formula	symmetry	system	method	remark	transition level above valence band (0/-1) [eV]	transition level below conduction band (0/-1) [eV]
GaGeNSr$_2$	P2$_1$/m, #11	B$_\text{Ge}$ defect	DD-RSH-CAM	further charges may be stable	0.09	0.42